According to HISS+SOC, tetragonal Ag1 Au1 Be1 Ge1 O4 (space group I-4, #82) (remark: doubtful: the cell and its end members may not have kept one structure) has an E_mix (ref. BeAg2GeO4 and BeAu2GeO4, both I-4) of -3.819 meV atom⁻¹.